DFT results

Task: estimate the r²SCAN+D3(BJ) result for monoclinic HgIn2TeSe3 (space group Cm, No. 8).
Answer: excess enthalpy over a mechanical mixture of P-42m HgIn2Se4 and P-42m HgIn2Te4 5.615 meV per atom